Simulation summary

Formula; Method; Remark; Activation barrier from the adsorbed reactant [eV]
the reaction Rh(C2H4)* → Rh* + C2H4* on Rh(211); optB88-vdW//rev-vdW-DF2; "the same calculation in rev-vdW-DF2 missed its lab check; the saddle is mainly another motion than the bond's breaking"; 0.52